LDA on r2SCAN+rVV10 geometries gives a free-standing (100) film of 8 cation layers cut from tetragonal (P42/nmc) HfO2 (indexed on a 3.6 × 3.6 × 5.2 Å cell, with 1 × (O replaced by 2 F) on each face per 37 Å² cell) (remark: not checked against measurements) a total energy of the corresponding bulk phase relative to the bulk m-phase (P21/c) of 114.6 meV per cation.